Computed values

With DFT-r2SCAN, we obtain for Y2MnNi2 (Cmce) an E_f of -0.3 eV atom⁻¹.